Calculated properties

(101) surface of α-cristobalite SiO2 with 4.9 Q³ silanols/nm², band of the Si-O stretch of OH bonded to Si (mixed with the bend of OH bonded to Si; motion of the slab's own bonds; 5 modes per cell) at the reacting site before the step O-H* + Hf(OEt)4 → O-Hf(OEt)3* + EtOH, simulation cell of 1.6 nm²; DFT-PBEsol (remark: not checked against measurements; rough, from few k-points); infrared intensity (per cell, summed over both in-plane directions) 610 km/mol